DFT results

We ran HSE06+BSE on ZnSc2O4 (R3m) (at 12 GPa) and found that its binding energy of the lowest direct exciton is 0.426 eV, its energy of the lowest bright exciton is 4.559 eV and its refractive index at 589 nm with excitons is 2.099.
When Cu2Mg2Ba (I4/mmm) (+1.5% uniaxial strain along [001]) is calculated with DFT-HSE06, the density of states within about 0.2 eV of the Fermi level is 0.461 states/eV per atom and the uniaxial stress, positive in tension is 0.438 GPa.
When AlOsMoLi (F-43m) is calculated with DFT-HSE06, the volume is 13.6 Å³/atom.
We ran DFT-PBEsol on Ca2AgPtIn4 (Amm2) and found that its bulk modulus is 67 GPa.
We ran DFT-PBEsol on Cr4MnNiSe8 (F-43m) (remark: doubtful) and found that its net magnetic moment is 1.07 μB/atom.
We ran DFT-PBEsol on Mo2Si (P4/nmm) (on the lattice of Ti2Si) and found that its theoretical band gap is 0.00 eV.
We ran DFT-PBEsol on Bi2LuO4Cl (P4/mmm) and found that its theoretical band gap is 1.14 eV.
When SnGeSi6 (Pm) (+1.5% shear strain between [100] and [001]) is calculated with LC-ωPBE, the theoretical smallest direct gap is 4.895 eV.